Within r2SCAN + Landauer transport, Ag solutes at the coherent Σ3 (112) twin, tilt axis [1-10], in bcc Mo (substitutional solute on the Mo site, 1.37 atoms nm⁻²) (remark: this method missed its lab check on pure metals' clean boundaries; may not be converged) is found to have a specific resistance added to the clean boundary's of 0.078 fΩ m², a specific resistance of 0.738 fΩ m², a mean electron reflection probability of 47.0 % and a Landauer conductance per area of 0.6363 ×10¹⁵ S/m².